Compound; Case; Functional; Remark; Result
hydrogen atom adsorbed on the clean (110) facet of InP; θ = 0.68 nm⁻²; HSE06-D3//r2SCAN+rVV10; the same calculation in r2SCAN+rVV10 missed its lab check; "adsorption energy (negative if bound) -1.99 eV; ΔE_ads relative to ½ H₂(g) 0.28 eV"
a 6-atom Al cluster on Si(111), with one H on each top Si atom; unreacted with the surface; HSE06+D3(BJ)//r2SCAN+rVV10; "the same calculation in r2SCAN+rVV10 missed its lab check; a lower flat form between the capping groups may have been missed; a larger cell may hold a lower, longer shape; rests on an intact structure that is metastable against reacting with the surface; the flat form may be barely stable, or a saddle; the heaped form may be barely stable, or a saddle"; energy of the heaped or upright form less the flat-lying form -0.93 eV
PtO₂(a) → PtO(a) + O(a) on the Pt(111) facet; -; rev-vdW-DF2; this method missed its lab check; "E_a from the adsorbed reactant 1.10 eV; saddle-point energy with respect to the gaseous reactant -1.90 eV"
Ge; C–P complex (CGe–PGe), at the measured lattice, charge -1, atom: P with 3 Ge at 2.36 to 2.37 Å, part of the defect; HSE06 ΔSCF on r2SCAN geometries; "such values missed their lab check, which had only other elements; one k-point can split like atoms by about 0.3 eV"; P 2p BE shift referenced to the phosphorus-on-germanium defect with charge +1 -1.44 eV